Calculated properties

TaCo3 [Pm-3m], on the lattice of TaRu3; PW91; magnetic moment per atom 0.46 μB per atom